Computed values

1. Mg3AgCu2 (No. 164): PBEsol (remark: without LO-TO splitting) highest optical phonon frequency at Γ 279 cm^-1